Computed values

amorphous InGaZnO4, O atom (of a hydroxyl; neighbours Zn at 1.93 Å (which has 4 O), In at 2.13 Å (6 O), Zn at 2.17 Å (5 O); H at 0.979 Å; 0.98 Å from the defect) at interstitial H (charge +1; as a hydroxyl; nearest metals Zn at 2.2 Å, Zn at 2.4 Å, In at 2.5 Å, Ga at 2.7 Å and Ga at 2.8 Å) / HSE06 on r2SCAN geometries (remark: such values missed their lab check; a learned potential made the glass) / ¹⁷O quadrupole coupling constant (C_Q) -4.67 MHz / electric field gradient asymmetry parameter 0.61